{"compound": "Si36N22C28H54 model of a-SiCN:H at 39 at% H", "system": "reaction Si-C + HCl → Si-Cl + H-C of one molecule with one Si-C bond, pre-reaction complex at one 1.92 Å Si–C bond chosen for a low-energy transition state, attacked Si bonded to 2 N and 2 C, leaving C bonded to 1 H and 3 Si at 93°, 102° and 146° to that bond", "method": "r²SCAN+rVV10", "remark": "the glass is a bond-switching model", "Bader atomic charge Q of the attacked silicon centre [e]": 2.87, "Bader charge on the leaving C atom [e]": -2.12, "net atomic charge of the molecule's Cl from Bader analysis [e]": -0.31, "Bader charge on the transferred H atom [e]": 0.30}
{"compound": "Si(100) (2×1) reconstructed surface with every dimer atom capped by one Cl", "system": "aniline adsorbed, slab cell with a surface area of 1.18 nm²", "method": "optB88-vdW//r²SCAN+rVV10", "remark": "not checked against measurements", "molecular adsorption energy, E(surface + molecule) − E(surface) − E(molecule) [eV]": -0.50}
{"compound": "amorphous SiO2 bearing 4.1 OH groups per square nanometer", "system": "surface O atom (bonded to Si, and to Al of the adsorbate; level with the adsorbate-free surface's top heavy atom; one of 2 alike) beside the adsorbed product of the step O-H* + O-AlEt2* → (O)2AlEt* + C2H6 (earlier: AlEt3 monomer binds at O-H and loses Et as C2H6), adsorption density 0.69 nm⁻²", "method": "r²SCAN on r²SCAN+rVV10 geometries", "remark": "one small patch, and a learned potential made the glass; the surface is metastable, as it has a lower form; the product may have lower forms", "ground-state Bader charge of O [e]": -1.62, "Q_Bader of O (final state, incl. core-hole charge) [e]": -0.88, "range of initial-state O 1s core-level shifts among like atoms (max − min) [eV]": 0.16}
{"compound": "(0001)-oriented wurtzite-phase ZnO, surface-hydroxylated to 5.6 bridging OH groups/nm²", "system": "O atom (bonded to H and C, and to Zn of the surface; accepting an H bond from O, donating an H bond to O) of intact adsorbed EtOH, adsorption density 0.92 nm⁻²", "method": "PBEsol ΔSCF on r²SCAN+rVV10 geometries", "remark": "the slab has an unscreened polarization field; the slab's own field lowers the top's lines by roughly 0.2 eV against the substrate's; at best metastable, as a reacted form is lower; a bond of the surface opens", "E_B(O 1s) (adsorbate-free surface E_vac = 0, calibrated to one experimental line) [eV]": 535.63, "E_B(O 1s) − E_B(substrate O 1s) [eV]": 2.11}
{"compound": "vacancy-compensated La-doped ZrO2 in the antipolar Pbca structure, 6.25% La on cation sites, 1.56% V_O on O sites", "system": "unstressed, disorder represented by a single Zr30La2O63 quasirandom cell", "method": "r2SCAN", "remark": "not checked against measurements", "pseudocubic lattice parameter, shortest axis [Å]": 5.075, "intermediate edge length of the pseudocubic cell [Å]": 5.144, "largest pseudocubic lattice parameter [Å]": 5.298}
{"compound": "S substituting for Si at the coincidence interface of C54 TiSi2(001) with Ti-terminated TiN(111)", "system": "one solute atom per 1.38 nm², matched at 7:19 surface cells, rotated by 4.2°, TiN strained by -3.1% and -3.6%, with a the shortest axis and c the longest", "method": "RPBE", "remark": "not checked against measurements; an idealized interface, with no sites tried inside the TiN; the host has moments that may be an artifact; the interface was relaxed in a higher electronic state", "ΔE_seg for the lowest-energy segregation site, bulk TiSi2 substitutional reference (negative = attractive) [eV]": -1.19}
{"compound": "monoclinic HfO2", "space_group": "P21/c", "system": "interstitial Mn, with the pure elements as reservoirs", "method": "r²SCAN with HSE06 band edges", "remark": "a lower state may be missing; not checked against measurements", "midgap formation energy [eV]": 1.25, "q minimizing the formation energy E_f(q) at E_F = E_g/2 above the VBM [e]": 2}
{"compound": "intermediate in the aqueous cleavage of the Si-N bond of Si(NH2)2(OH)-NHSiH3 (a cluster model of silicon nitride) by OH⁻", "system": "no further explicit waters, etchant at 1 mol/L, associative path; at this point: adduct", "method": "B3LYP-D4/C-PCM", "d(Si–N) for the bond to the leaving group [Å]": 1.772}
{"compound": "zinc-blende GeSi", "space_group": "F-43m", "system": "Au on Si's site", "method": "HSE06", "ZPL energy for hole capture by the -1 charge state [eV]": 0.61}
{"compound": "bare RuAl(110)", "system": "surface Ru atom (bonded to 6 Al and 4 Ru, and to Cl of the adsorbate; 0.1 Å above the adsorbate-free surface's top heavy atom; one of 2 alike) beside reacted AlCl3 (split into AlCl2 (on Ru) and Cl (on Al and Ru)), coverage 1.00 per nm²", "method": "r²SCAN+rVV10", "remark": "other products may be lower", "smallest bonded Ru–Al distance [Å]": 2.52, "longest Ru–Al bond [Å]": 2.68, "minimum bond distance r_min(Ru–Ru) [Å]": 2.91, "max. Ru-Ru bond distance [Å]": 3.04, "distance from surface Ru to the bonded Cl atom of the adsorbate [Å]": 2.49}
{"compound": "reactant complex of the gas-phase ligand exchange Ni(tmeda)Cl2 + AlH3 → NiH(tmeda)Cl + AlH2Cl", "system": "triplet; tmeda: tetramethylethylenediamine", "method": "ωB97X-D3(BJ)", "r_Ni–Cl (bond cleaved in the reaction) [Å]": 2.29, "Mayer bond order of the Ni–Cl bond broken in the reaction": 0.64, "r_Al–H (bond cleaved in the reaction) [Å]": 1.62, "Mayer bond order of the Al–H bond broken in the reaction": 0.86, "r(Ni–H) for the bond made in the reaction [Å]": 3.92, "nickel-hydrogen bond order from Mayer analysis for the bond that the reaction forms": 0.00}
{"compound": "N on O's site in amorphous In-Ga-Zn oxide (In:Ga:Zn = 1:1:4)", "system": "at an O site originally bonded to Zn at 1.94 Å, Zn at 1.99 Å, Zn at 2.01 Å, Zn at 2.02 Å", "method": "r2SCAN", "remark": "a learned potential made the glass; not checked against measurements, and a related check on crystals missed; a single hole may be bound too weakly; one site in one model; may include the glass's own relaxation; includes a lasting rearrangement of the glass", "donor ionization energy (0/+) [eV]": 0.88, "(0/+) thermodynamic transition level above the valence band edge [eV]": 0.38}
{"compound": "zircon (O4SiZr)", "system": "Va_O–Va_O complex, ground-state structure at each charge state q", "method": "HSE06", "remark": "an unsure charge correction; not checked against measurements", "V_rel (q = +4, E_F = VBM) [Å^3]": 5.4, "Ω_rel for q = +4 with E_F at the conduction-band minimum [Å^3]": 23.1}
{"compound": "aqueous equilibrium [CeF6]²⁻ + F⁻ ⇌ [CeF7]³⁻", "method": "LC-ωPBE-D3(BJ)/SMD//B3LYP-D4 with no outer waters", "remark": "the same calculation in ωB97M-V/SMD missed its lab check; the method's mean absolute error on like measurements is 8.8 log units", "binding constant expressed as log10 K at 25 °C": -1.7}
{"compound": "a-InGaZnO4 at a low density of 5.53 g/cm³", "system": "Zn atom (bonded to 4 O; 3.03 Å from the defect) at interstitial H (charge +1; as a hydroxyl; nearest metals Zn at 2.5 Å, Ga at 2.5 Å, Zn at 2.5 Å, Ga at 2.7 Å and Zn at 3.0 Å)", "method": "LAK on r²SCAN geometries", "remark": "such values missed their lab check; a learned potential made the glass", "⁶⁷Zn quadrupole coupling constant (C_Q) [MHz]": 20.2}
{"compound": "gas-phase dissociation GaCpCl2⁻ (rearranged) → GaCpCl⁻ (rearranged) + Cl", "method": "ωB97M-V//ωB97X-D3(BJ)", "remark": "not checked against measurements", "reaction energy for dissociation at 0 K [eV]": 2.67}
{"compound": "amorphous In-Ga-Zn oxide (In:Ga:Zn = 2:1:2)", "system": "O atom (of a hydroxyl; neighbours Zn at 2.03 Å (which has 5 O), Zn at 2.10 Å (4 O), In at 2.23 Å (5 O); H at 0.976 Å; 0.98 Å from the defect) at interstitial H (charge +1; as a hydroxyl; nearest metals Zn at 2.5 Å, Zn at 2.6 Å, In at 2.8 Å, Zn at 2.9 Å and Zn at 3.0 Å)", "method": "r²SCAN with half a core hole", "remark": "such values missed their lab check; a learned potential made the glass", "shift in the O K-edge absorption threshold with respect to the same atom without the defect [eV]": 2.62, "shift in the center of gravity of the O K-edge absorption relative to the same atom without the defect [eV]": 1.30}
{"compound": "isolated neutral Be–Ar diatomic system", "system": "lowest state found, φ defined by V(r) = (Z_1Z_2e²/4πε_0r)φ(r)", "method": "scalar-relativistic r²SCAN", "remark": "not checked against measurements", "screening function of the repulsive pair potential at 3.5 Å": 8.27e-05}
{"compound": "the gas-phase reaction TeCl(NHtBu) → TeCl + NHtBu", "method": "a collision-limit estimate on ωB97M-V//PBE0-D3(BJ)", "remark": "not checked against measurements; spin-orbit coupling is treated only roughly", "upper limit of log10 k∞ (k∞ in s⁻¹) at 200 °C": -5.3, "upper limit of log10 k∞ (k∞ in s⁻¹) at 300 °C": -1.1, "upper limit of log10 k∞ (k∞ in s⁻¹) at 400 °C": 1.8}
{"compound": "gas-phase dissociation HfPh(OMe)3 → HfPh(OMe)2 + OCH3", "method": "PBE0-D3(BJ)//ωB97X-D3(BJ)", "remark": "not checked against measurements", "bond strength (BDE, 0 K) [eV]": 5.14}
{"compound": "aqueous cleavage of the Si-O bond of SiF3-OH by OH⁻", "system": "1 M etchant, 3 more waters treated explicitly, associative channel", "method": "ωB97M-V/C-PCM//B3LYP-D4", "remark": "this method missed its lab check", "ΔG(separated reactants → reactant complex) at 25 °C [kJ mol⁻¹]": -52.9, "relative Gibbs free energy of TS1 (Si-O bond forming and 2 H transfers, 25 °C, separated reactants set to zero) [kJ mol⁻¹]": -8.9, "relative free energy ΔG of the adduct IM1 at 25 °C (separated reactants taken as zero) [kJ mol⁻¹]": -81.6, "Gibbs free energy of TS2 (Si–O bond formation) relative to the separated reactants at 25 °C [kJ mol⁻¹]": -46.2, "Gibbs free energy of the second intermediate (adduct) relative to the separated reactants at 25 °C [kJ mol⁻¹]": -48.5, "Gibbs energy ΔG of transition state 3 (involving 2 hydrogen transfers) at 25 °C referenced to the reactants at infinite separation [kJ mol⁻¹]": -8.6}
{"compound": "the reaction AlF3* → AlF2* + F* on Al-terminated Al3Ta(110)", "method": "harmonic transition-state theory on optB88-vdW//rev-vdW-DF2", "remark": "the same calculation in rev-vdW-DF2 missed its lab check on barriers", "log10 of the forward rate constant in s⁻¹ at 200 °C": 4.8, "log10 of the forward rate constant in s⁻¹ at 300 °C": 6.4, "log10 of the forward rate constant in s⁻¹ at 400 °C": 7.5, "log10 of the site-normalized backward rate constant in s⁻¹ at unit coverages, 300 °C": 13.1, "log10 of the fraction of gas-phase collisions with the surface that lead to reaction at 300 °C": 0.0}
{"compound": "BHI2* dissociation to BI2* + H* at the (111) surface of copper", "method": "RPBE//rev-vdW-DF2", "remark": "not checked against measurements", "reaction energy for separately adsorbed reactants and products [eV]": -0.41}
{"compound": "Si in place of one Ti atom 2.2 Å below the Ti(0001) surface", "method": "rev-vdW-DF2", "remark": "this method missed its lab check on pure metals; magnetic, but relaxed without spin", "formation energy of substitutional Si on the Ti site (referenced to the elemental solids) [eV]": -1.55, "segregation energy E_seg with respect to the same type of site at a depth of 4.5 Å (negative if this site is favoured) [eV]": 0.19}